{"compound": "Ruddlesden–Popper (RP) compound Ba₅Hf₄O₁₃", "system": "stress-free I4/mmm structure, axes of the undistorted Ruddlesden-Popper cell, a ≤ b", "method": "r²SCAN+rVV10", "remark": "not checked against measurements", "avg. ∠M–X–M (X = anion linking MX₆ octahedra) [degrees]": 179.4}